Calculated properties

According to PBEsol, NbTaAg₂O₆ in R3 has a direction-averaged hole mass m_h (harmonic mean) of 1.715 m0.
According to B3LYP, Al₂GaYN₄ in P3m1 (in the unit cell of ScGaAl₂N₄) has a calculated direct gap E_g,dir of 4.148 eV.
According to PBE, 4H-Ge has a transverse wave speed c_T in a polycrystalline solid of 2.913 km s⁻¹ and an elastic Debye temperature θ_D of 332.6 K. In experiments on Ge (Fd-3m), the Debye temperature is 366 K (calorimetric, low-temperature limit). In experiments on Ge (cubic, Fd-3m), the transverse speed of sound is 3.2 km/s.
At the LDA level, Ge₂Ga₂S₅ in P3̄m1 shows a volume per atom of 18.2 Å³ per atom.
At the PBE level, LaLuO2S in P3m1 (+1.5% biaxial strain in the (0001) plane, other dimensions held) (remark: doubtful) shows a minimum distance from O to its nearest neighbors of 1.965 angstrom.
According to PBEsol, BiAlSn₂O₆ in Fm3̄m (at 6 gigapascals) has a calculated energy gap of 0.00 eV.
According to PET-OMat-S (machine-learned potential), cubic perovskite SrLiH₃ has an E_f of -0.53 eV atom⁻¹.
At the PBEsol level, HfBaO₂Cl₂ in P4mm shows a volume per atom of 18.7 Å³ per atom.